Calculations on NaCl-type GaN with 12.5% Mg and 4.17% W substitution on the cation sublattice (zero pressure, one Ga40Mg6W2N48 SQS) with PBEsol (remark: the same calculation in HSE06 missed its lab check) yield a computed bandgap (counting any defect levels) of 1.1 eV. Calculations on cleavage along the (01-12) plane of hexagonal carborundum [#186] (4H polytype, a corrugated cut whose sides interlock by 0.10 Å, with C outermost on one side and Si on the other) with r²SCAN (remark: on a k-mesh that may miss the band edges) yield a computed Eg (rigid opening δ = 0.15 Å) of 2.56 eV, a computed Eg (rigid opening δ = 0.3 Å) of 2.36 eV, a computed Eg (rigid opening δ = 0.45 Å) of 1.92 eV, a computed Eg (rigid opening δ = 0.6 Å) of 1.43 eV, a computed Eg (rigid opening δ = 0.65 Å) of 1.27 eV and a computed Eg (rigid opening δ = 0.8 Å) of 0.77 eV. Calculations on the reaction SiH2SiH2* → 2 SiH2* on Ni-terminated δ-Ni2Si(100) (axes b < a < c) precovered with 2.9 PF3 per nm² (supercell area of 1.05 nm²) with RPBE//rev-vdW-DF2 (remark: the layer rearranges into a higher form than its reference, and a lower one may exist; an earlier saddle may be higher) yield an activation energy (Ea) relative to the adsorbed reactant state of 1.09 eV, a reverse reaction barrier with respect to separately adsorbed products of 0.88 eV and a change in transition-state energy from the clean surface, with both energies relative to the gas of 1.04 eV. Calculations on an O vacancy near the interface of a SiO2 layer on the polar faces of Al0.25Ga0.75N (1.8 Å into a-SiO2, interface 2 = N-face (000-1) Al0.25Ga0.75N in contact with SiO2, site bonded to 1 Ga + 1 Si) with TASK (remark: one site in one model; the defect moves or rebonds away from this site; not converged with the cell's size; the same calculation in HSE06 missed its lab check) yield an effective correlation energy U for defect charge q = +1 of -1.57 eV. With HSE06, we obtain for Cl replacing O in cuprite dicopper oxide (total magnetic moment 0 μB for q = +1 and 1 μB for q = 0) (remark: it has rearranged away from the named sites; one charge is never the lowest (negative U); one vibration describes it poorly; from an extrapolated curve; such values missed their lab check) a HR factor, q = 0, starting at the q = +1 geometry of 53. Calculations on the gas-phase protolysis Ti(N(CH3)2)3Cp + N2H4 → Ti(N(CH3)2)3(NH2NH) + CpH with ωB97X-D3(BJ) yield a S(products) − S(reactants) at 298 K and 1 bar of 32.1 J/(mol K) and a ΔZPE of reaction of -9.2 kJ mol⁻¹. Calculations on a Cl atom (bonded to 3 Rh of the surface; one of 2 alike) of the adsorbed product of the step WCl4* → WCl3* + Cl* (earlier: WCl5 dissociates at its bond to Cl) on clean Rh(111) (coverage = 1.01/nm2) with RPBE ΔSCF on r2SCAN+rVV10 geometries (remark: not checked against measurements; the product may have lower forms) yield a Cl 2p3/2 binding energy shift relative to Cl bonded to H in gas-phase HCl (work function of the adsorbate-free surface added) of -3.81 eV. Calculations on the band of the symmetric C-H stretch of CH2 bonded to C and Ru (2 modes per cell) at the reacting site after the step Ru(dmbd)(CO)3 → Ru(dmbd)(CO)2* + CO* (dmbd = 2,3-dimethylbutadiene) on bare W(110) (1.1 nm² cell) with r2SCAN+rVV10 (remark: not checked against measurements; the product may have lower forms) yield an out-of-plane IR intensity per cell of 7.0 km/mol. With HISS, we obtain for O interstitial near the interfaces of HfO2 on SiO2 on Si(001) (0.8 Å into the Si from interface 1, the upper (001) face of Si against SiO2, bonded to 2 Si at charge 0, bonded to 2 Si at charge -2, Fermi level at the VBM of Si, against O2 molecules) (remark: one site in one model; the defect moves or rebonds away from this site; not converged with the cell's size; its depth differs with its charge; not checked against measurements) a defect formation energy E_f for q = -2 of -1.58 eV. Calculations on substitutional Mg at the Si site 0.4 Å below the Sc-terminated ScSi(010) surface (lattice parameters c < a < b) with r2SCAN+rVV10 on rescaled rev-vdW-DF2 geometries (remark: the same calculation in rev-vdW-DF2 missed its lab check on pure metals) yield a substitution energy E_sub (Mg on the Si site, elemental solid reference states) of 1.83 eV and an energy of segregation from the corresponding site 5.4 Å deep to this site (negative if favorable) of -0.65 eV. With optB88-vdW//rev-vdW-DF2, we obtain for the reaction Ir(EtCp)(chd)* → Ir(cyclo[C(CHCH3)CHCHCHCH])(chd)* + H* on Ir(211) precovered with 7.7 O per nm² (1.82 nm² cell, chd: 1,3-cyclohexadiene) (remark: the same calculation in rev-vdW-DF2 missed its lab check on clean surfaces' barriers; an adsorbate's ring lies on the surface, and has nearly left its metal; DFT didn't follow the whole path) an activation energy (Ea) relative to the adsorbed reactant state of 0.80 eV. Calculations on the reaction Ti-O + HCl → Ti-Cl + H-O of one molecule with one Ti-O bond in SrTiO3 in non-crystalline form (single representative site, bond length 2.12 Å, nearest neighbors 5 O for the attacked Ti and 2 Ti and 2 Sr for the leaving O, whose other bonds lie at 97°, 100° and 134° to the breaking bond) with PBE0-D3(BJ) on r2SCAN+rVV10 geometries (remark: a learned potential made the glass; the molecule falls apart with no barrier) yield a computed HOMO–LUMO gap of the product cell at Γ of 5.44 eV. Calculations on an O atom (bonded to 3 In and 1 Ga; to 2 In and 2 Ga without the defect; 4.00 Å from the defect) at an O vacancy with one H 3.2 Å away (charge -1; as H on metal; the missing O was bonded to 1 In and 2 Ga; the metals nearest to the vacant site are In at 1.7 Å, Ga at 1.7 Å, Ga at 2.2 Å, Ga at 2.6 Å and Ga at 3.5 Å) in amorphous InGaO_x (In/Ga = 1/1) with LAK on r2SCAN geometries (remark: such values missed their lab check; a learned potential made the glass; metals trap two of the electrons, and in HSE06 such forms are almost never as stable as charge +1; includes a lasting rearrangement of the glass) yield a nuclear quadrupole coupling constant C_Q of ¹⁷O of 1.89 MHz. Calculations on Si-precovered Mo(321) (5.4 Si per nm²) with adsorbed MoF6 (supercell area of 1.11 nm²) with RPBE//rev-vdW-DF2 (remark: the same calculation in rev-vdW-DF2 missed its lab check on clean surfaces) yield a ΔE_ads (negative for stable adsorption) of -1.20 eV. Calculations on the reaction Co(tmeda)Cl2* → Co(CH3N(CH2)CH2CH2N(CH3)CH3)Cl2* + H* on Co/Si-terminated CoSi(100) precovered with 3.8 I per nm² (1.56 nm² cell, tmeda: tetramethylethylenediamine) with harmonic transition-state theory on RPBE//rev-vdW-DF2 (remark: the search may have missed a lower arrangement of the layer; may be too fast, as any rise to the separated fragments isn't counted) yield a log10 of the rate constant of the forward reaction in s⁻¹ at 200 °C of -10.4, a log10 of the rate constant of the forward reaction in s⁻¹ at 300 °C of -6.5 and a log10 of the rate constant of the forward reaction in s⁻¹ at 400 °C of -3.8. Calculations on C on O's site near the interface of amorphous SiO2 on amorphous InGaZnO4 (model 2) (depth in a-InGaZnO4 = 6.6 Å, relative to interface 1) with TASK (remark: one site in one model; the glass itself may hold the carrier; includes a wider rearrangement of the stack; an unsure charge correction; the same calculation in HSE06 missed its lab check) yield an ε(+6/+4) − E_VBM, a-InGaZnO4 of 1.62 eV.